| formula | symmetry | method | remark | energy of mixing ΔE_mix (reference states: NbV2 and MoV2, both in space group Fd-3m) [meV atom⁻¹] |
|---|---|---|---|---|
| Mo3 Nb1 V8 | P-4m2 | DFT (LDA) | doubtful: it includes the strain energy of another functional's geometry | -15.57 |